Within BEEF-vdW, Li1 P2 Pd2 Sm1 (space group P-3m1) (+1.2% strain applied along the [1-100] axis) is found to have a calculated band gap of 0.0 eV.
Within PBEsol, Hf2 N4 Nb1 V1 (space group Cm) is found to have a near-Fermi-level density of states (DOS, window half-width ≈ 0.4 eV) of 0.294 states/eV per atom.